Within PBEsol ΔSCF on r2SCAN+rVV10 geometries, a surface Mg atom (bonded to 5 O, and to N of the adsorbate; level with the adsorbate-free surface's top heavy atom) beside reacted trisilylamine (rearranged) on bare MgO(100) (coverage 0.71 per nm²) (remark: its lab check passed, but had no case like this; other products may be lower) is found to have a Mg 2p3/2 binding energy shift relative to the substrate peak of 0.33 eV.